DFT results

Q: What does r2SCAN+rVV10 shifted to the HSE06 gap give for RbSnF3 (Pmmn)?
A: The optical absorption edge at 1 μm⁻¹ (direct transitions only) is 4.72 eV, the calculated onset energy in excess of the band gap Eg is 0.18 eV, the optical absorption edge at 10 μm⁻¹ (direct transitions only) is 4.74 eV, the direct contribution to the absorption coefficient at 589 nm is 0.00 per μm and the ideal solar cell efficiency for a 0.5 μm thick absorber with direct absorption only is 0.0 %.

Task: estimate the r2SCAN+rVV10 result for SrAg2Sb2 (P4/nmm).
Answer: (ρλ)_max (worst transport axis) 144 ×10⁻¹⁶ Ω m²